First-principles data

Q: What does rev-vdW-DF2 give for an ordered monolayer of the thiol C11H25NS (R-SH → RS* + ½ H2, R = 11-aminoundecyl) on bare Co(0001) (5.44 molecules per nm², 2 per cell) (remark: not checked against measurements; uncertain by about 0.2 μB)?
A: The Δμ_spin of the ferromagnetic slab (coated − uncoated) is -0.4 μB per molecule.

Task: estimate the rev-vdW-DF2 result for an ordered monolayer of the carboxylic acid C3H6O2 (R-COOH → RCOO* + ½ H2, R = ethyl) on bare Ni(111) (3.85 molecules per nm², 1 per cell) (remark: not checked against measurements; uncertain by about 0.2 μB).
Answer: Δμ_spin of the ferromagnetic slab (coated − uncoated) 0.1 μB per molecule